First-principles data

* monoclinic hafnia (P2_1/c), missing O atom, O site type: 4 × Hf at mean 2.20 Å, spin polarization 0 μB at q = 0 and 1 μB at q = -1: DD-r2SCAN (remark: such values missed their lab check) relaxation energy (charge 0, from the geometry of charge -1) 0.84 eV, Huang Rhys factor (charge 0, from the geometry of charge -1) 23, effective phonon energy (charge 0, along the 0/-1 configuration coordinate) 29 meV, relaxation energy (charge -1, from the geometry of charge 0) 0.75 eV, Huang Rhys factor (charge -1, from the geometry of charge 0) 20, effective phonon energy (charge -1, along the 0/-1 configuration coordinate) 28 meV